First-principles data

| Formula | Symmetry | System | Functional | Remark | Result |
|---|---|---|---|---|---|
| YTeCl | - | 2D sheet, lattice parameters set to BiTeCl values | DFT (LDA) | doubtful | electron affinity 4.53 eV |
| chalcopyrite magnesium germanium arsenide | - | at 0.5 GPa | DFT-PBEsol | - | volume 24.4 Å³/atom |
| GaBN2 | P-6m2 | at 2 GPa | HSE06+D3 | - | calculated band gap 2.45 eV |
| Zn<sub>2</sub>Hg<sub>2</sub>SSe<sub>2</sub>Te | Amm2, orthorhombic | - | DFT-HSE06 | - | density 6.593 g/cm³; mean distance to the nearest neighbour 2.508 Å; lattice constant a 4.209 Å; lattice constant b 8.416 Å; lattice constant c 12.08 Å; mean distance from the Hg site to its 4 nearest neighbours 2.678 Å |
| BiFe<sub>2</sub>F<sub>9</sub> | P321, trigonal | lattice parameters set to BiCo<sub>2</sub>F<sub>9</sub> values | DFT-r2SCAN | - | largest spin moment on one atom 4.293 μB |
| Na3Ag3Bi2 | R-3m | - | DFT-PBEsol | - | shear modulus (Hill average) 12.97 GPa; Young's modulus (Hill average) 33.66 GPa; elastic constant C11 55.21 GPa; elastic constant C12 21.05 GPa; elastic constant C13 13.81 GPa; elastic constant C33 44.62 GPa |
| SrAg3 | P63/mmc | - | optB88-vdW | doubtful: it includes the strain energy of another functional's geometry | energy relative to the R-3m structure -24.08 meV/atom |
| Rh4AuSn3 | P4/mmm | - | PET-OMat-S (machine-learned potential) | without LO-TO splitting | top optical phonon 200 cm-1 |